Crystal; Space group; Functional; μ₀H_K (self-consistent, PBEsol) [T]; Hardness parameter κ calculated self-consistently with PBEsol; Theoretical (BH)_max limit from self-consistent PBEsol [kJ/m³]; Magnetic polarization (J = μ_0M) from PBEsol [T]
Fe3Pd2Pt; #65; PBEsol; 5.60; 1.41; 393; 1.41